## ScFe₂Ir₅ (I4/mmm)
r²SCAN, from the Fermi surface results
average unscreened plasma frequency: 2.72 eV

## Na₂Bi₅ (P4/mbm)
r²SCAN+rVV10, from the Fermi surface results
average unscreened plasma frequency: 7.35 eV

## Cs₂AuCl₆ (Cmmm)
r²SCAN, from the Fermi surface results
average unscreened plasma frequency: 2.09 eV

## PdP3 (Im-3)
r²SCAN, from the Fermi surface results
average unscreened plasma frequency: 2.47 eV

## ScB12 (Fm-3m)
r²SCAN, from the Fermi surface results
average unscreened plasma frequency: 5.20 eV

## ZrNi₄P₂ (P4₂/mnm)
r²SCAN, from the Fermi surface results
average unscreened plasma frequency: 3.34 eV

## La4Ge4Br (I-4m2)
r²SCAN+rVV10, from the Fermi surface results
average unscreened plasma frequency: 1.98 eV

## Ta₂NbSi (I4̄)
r²SCAN, from the Fermi surface results
average unscreened plasma frequency: 1.66 eV

## Ti₂NiN (Cmcm)
r²SCAN, from the Fermi surface results
average unscreened plasma frequency: 3.58 eV

## Zr6NiBi2 (P-62m)
r²SCAN, from the Fermi surface results
average unscreened plasma frequency: 3.04 eV

## Mo2Se (P4/nmm)
r²SCAN+rVV10, from the Fermi surface results
average unscreened plasma frequency: 4.55 eV

## Rh₃Sn₄ (I4₁/a)
r²SCAN, from the Fermi surface results
average unscreened plasma frequency: 2.86 eV

## Ca2PtGe3 (P6/mmm)
r²SCAN+rVV10, from the Fermi surface results
average unscreened plasma frequency: 3.21 eV

## Ti3Ni16Ru4P6 (R3m)
r²SCAN, from the Fermi surface results
average unscreened plasma frequency: 0.92 eV

## CaNiSn (Pnma)
r²SCAN, from the Fermi surface results
average unscreened plasma frequency: 3.70 eV

## Chevrel-phase AgMo₆S₈
r²SCAN+rVV10, from the Fermi surface results
average unscreened plasma frequency: 1.74 eV

## MnRhAs (P6̄2m)
r²SCAN, from the Fermi surface results
average unscreened plasma frequency: 2.43 eV

## Y₃Ir₂Ge₃ (Cmcm)
r²SCAN, from the Fermi surface results
average unscreened plasma frequency: 3.00 eV

## Zr₂NbSi (I4̄)
r²SCAN, from the Fermi surface results
average unscreened plasma frequency: 1.28 eV

## CsKNi₃As₃ (Amm2)
r²SCAN+rVV10, from the Fermi surface results
average unscreened plasma frequency: 2.82 eV

## Li₃SrGeN₂ (P2₁/m)
PBEsol, from the Fermi surface results
average unscreened plasma frequency: 2.85 eV

## Co₃IrN (Pm3̄m)
r²SCAN, from the Fermi surface results
average unscreened plasma frequency: 4.67 eV

## NaCa₃Pd₄N₄ (P4/mmm)
r²SCAN+rVV10, from the Fermi surface results
average unscreened plasma frequency: 5.16 eV

## LiIrGa₂ (Fm3̄m)
r²SCAN, from the Fermi surface results
average unscreened plasma frequency: 7.59 eV